Zn<sub>5</sub>CuS<sub>5</sub>Br [Pmc2<sub>1</sub>, orthorhombic] was studied in r2SCAN+rVV10, where its ΔH<sub>f</sub> equals -0.85 eV/atom. The (211) surface of CoAlF6 [Fm-3m] was studied in r2SCAN meta-GGA, where its E<sub>surf</sub> equals 0.67 J/m2.